Simulation summary

According to r²SCAN, the (001) surface of CoSe2 (space group Fd-3m) (11.9 Å film) has a work function of 5.38 eV. At the HSEsol level, La6YS8 (space group I4/mmm) shows a density of states within about 0.4 eV of the Fermi level of 0.362 states/eV per atom. At the GGA-PBEsol level, intermetallic Pd4Au3(010) surface (space group Immm, orthorhombic) (film thickness 7.9 Å) shows a density of states within about 0.2 eV of the Fermi level of 1.261 states/eV per atom. At the PBEsol+D3(BJ) level, Mg2Cd2HgS5 (magnesium cadmium mercury sulfide) (space group Cm, monoclinic) shows a hole mass (harmonic mean over directions) of 0.434 m_e. According to r²SCAN, a neutral O interstitial in ScAl3N4 (scandium aluminum nitride) (space group Amm2, orthorhombic) (pure-element reservoirs, 64-atom supercell) has a defect formation energy of 0.07 eV. According to HSEsol, intermetallic Fe2Pt3Ni(110) surface (space group P4/mmm, tetragonal) (film thickness 3.8 Å) has a net moment of 1.50 μB/atom. At the r2SCAN+SOC level, a Ge-for-Al substitution in ScTiCu4GaAl (space group P4/mmm, tetragonal) (1 out of 4) (remark: doubtful: it includes the strain energy of another functional's geometry) shows a substitution energy of 0.73 eV. At the r2SCAN+D3(BJ) level, intermetallic Au4Ag3Sn2 (space group C2/m, monoclinic) (remark: doubtful: it includes the strain energy of another functional's geometry) shows an energy of formation of -0.06 eV/atom. According to MS0, the (10-10) surface plane of Y3RuIn3Ge2 (yttrium ruthenium indium germanide) (space group P-62m, hexagonal) (film thickness 6.3 Å) (remark: doubtful: it includes the strain energy of another functional's geometry) has a surface energy of 1.16 J/m2. According to LDA, Ta6WC7 (tantalum tungsten carbide) (space group C2/m, monoclinic) (remark: doubtful: it includes the strain energy of another functional's geometry) has an energy of formation of -0.56 eV/atom. At the r²SCAN level, the (110) surface of Cs2RbAsF6 (space group Fm-3m) (13.3 Å film) shows a surface energy of 0.14 J/m2. According to r²SCAN, the (100) surface of Pd8AgZn2 (space group C2/m) (19.6 Å film) has a surface energy of 1.69 J/m2. According to GGA-PBEsol, Si2C(110) surface (space group I4_1/amd, tetragonal) (film thickness 5.7 Å) has a density of states within about 0.2 eV of the Fermi level of 0.411 states/eV per atom. According to HSE12, Sr2Pd4CuGe3 (space group C222) has a density of states within about 0.4 eV of the Fermi level of 0.392 states/eV per atom. According to PET-OMat-S (machine-learned potential), intermetallic Ir3Ni (space group P4/mmm, tetragonal) (remark: without LO-TO splitting) has a top optical phonon of 243 cm-1. According to HSEsol, a Br-for-O substitution (site 1 of 3) in a sheet of AsO2 (1 out of 16) (remark: doubtful) has an electron affinity of 5.58 eV.